formula; symmetry; method; formation enthalpy [eV atom⁻¹]
Bi2S2Sb2Se3Te; Pm; PBE+D3(BJ); -0.32
cubic rubidium selenide; -; DFT (PBE); -1.07
CuI8Ni3; C2/m; PBE+D3(BJ); -0.40
ClGe2N; Pmn21; rev-vdW-DF2; -0.25